crystal & symmetry & method & atomic volume [A^3/atom] \\
\hline
monoclinic PdSi$_4$WZr$_2$ & Pm, no. 6 & DFT (r2SCAN) & 15.9 \\